DFT results

DFT-PBE run on Heusler VCo2Sn (110) surface, thickness t = 6.4 Å finished: surface energy = 1.6 J/m2
vdW-DF-C09 run on MgAgN (010) surface (space group Pnma, no. 62), thickness t = 5.4 Å (remark: doubtful: it includes the strain energy of another functional's geometry) finished: surface energy = 1.5 J/m2
PET-OMat-S (machine-learned potential) run on rock-salt VC (space group Fm-3m), (001) surface, 14.4 Å film finished: surface energy = 1.0 J/m2; vs observed: VC (Fm-3m): mean surface energy = 1.35 J/m²
DFT-r2SCAN run on C14 Mg2Y (10-10) surface, thickness t = 10.4 Å (remark: doubtful: it includes the strain energy of another functional's geometry) finished: surface energy = 1.0 J/m2